Simulation summary

H4MnO2Cl2 (#12), +3% axial strain along [001] at fixed cross-section by r2SCAN (remark: not the ground state; doubtful) -> conduction-band effective mass 2.17 m_e
C9H3I2NO2S (#15) by r2SCAN+D4 (remark: doubtful) -> conduction-band effective mass 5.16 m_e